DFT results

Compound	System	Functional	Remark	Quadrupole coupling C_Q of ⁷¹Ga [MHz]
amorphous InGaZnO4 of low density (5.24 g/cm³)	Ga atom (bonded to 4 O; 3.67 Å from the defect) at an O vacancy holding one H (charge -1; as H on metal; the missing O was bonded to 1 Ga and 2 Zn; nearest metals Zn at 1.3 Å, Zn at 1.6 Å, Ga at 1.7 Å, In at 3.1 Å and Zn at 3.5 Å)	HSE06 on r²SCAN geometries	such values missed their lab check; a learned potential made the glass; metals trap two of the electrons, and in HSE06 such forms are almost never as stable as charge +1; the sign means little, as η is near 1	14.5